{"compound": "SrCu2F6", "space_group": "Pmn21", "method": "r2SCAN meta-GGA", "computed minimum direct band gap [eV]": 1.48}
{"compound": "BiInO4", "space_group": "P21/c", "method": "r2SCAN meta-GGA", "net magnetic moment μ [μB/atom]": 0.0}
{"compound": "MgRu2O8", "space_group": "P1", "method": "r²SCAN+rVV10", "K0 [GPa]": 15}
{"compound": "Pt3CTe", "space_group": "Pm", "method": "r²SCAN+rVV10", "ΔEf [eV atom⁻¹]": -0.1}